DFT results

PET-OMat-S (machine-learned potential) run on Y3Ni13B2 (P6/mmm) finished: V/N = 12.7 Å3/atom
DFT-PBEsol run on TaWMo2N2 (P21/m) finished: V/N = 12.0 Å3/atom
SevenNet-l3i5 (machine-learned potential) run on iron cobalt zinc carbide Fe3Co3Zn2C2 (P4mm) finished: V/N = 10.6 Å3/atom
optB88-vdW run on calcium bismuth tantalum oxide Ca2BiTaO6 (I4/m), at 2 GPa finished: V/N = 14.1 Å3/atom